Computed values

With r²SCAN+rVV10, we obtain for the reaction N2H4 → NH2* + NH2* (dissociative adsorption) on Cu(111) surface, no adsorbates or surface termination groups (0.88 nm² supercell) a R(N-N) in the transition-state geometry, bond broken of 1.98 Å and a lower bound on the magnitude of the imaginary frequency at the transition state of 558 cm-1.
With harmonic transition-state theory on optB88-vdW//rev-vdW-DF2, we obtain for the reaction Ti(CH3)2Cp2* → Ti(CH3)2(Cp)* + (Cp)* on Si-terminated C54-TiSi2(111) precovered with 5.5 I per nm² (1.82 nm² cell) (remark: the same calculation in rev-vdW-DF2 missed its lab check on clean surfaces' barriers; DFT didn't follow the whole path; may be too fast, as any rise to the separated fragments isn't counted) a log10 γ (reaction probability per gas-phase collision with the surface, no blocking by the layer, 300 °C) of -10.7.